| formula | space group | theory | crystal cohesive energy [eV atom⁻¹] | observed |
|---|---|---|---|---|
| GdPd3 | Pm-3m | r2SCAN meta-GGA | 4.93 | - |
| magnesite (MgCO3) | R-3c | r2SCAN+rVV10 | 5.87 | cohesive energy = 2707.7 kJ/mol, or 5.6127 eV per atom (298 K) |
| chalcopyrite CdGeP₂ | - | r2SCAN meta-GGA | 3.10 | - |
| Bi₃O₄Cl | C2/c | r2SCAN meta-GGA | 3.79 | - |
| high-temperature GeS₂ | - | r2SCAN meta-GGA | 3.66 | GeS2 (phase not stated): cohesive energy = 3.63 eV per atom (heats of formation) |
| NaYbP₂S₆ | P1̄ | r2SCAN+rVV10 | 3.88 | - |
| orpiment (As2S3) | P21/c | r2SCAN meta-GGA | 3.07 | As2S3 (phase not stated): cohesive energy = 3.32 eV per atom (heats of formation) |
| eta-TiNi₃ | - | r2SCAN meta-GGA | 5.11 | - |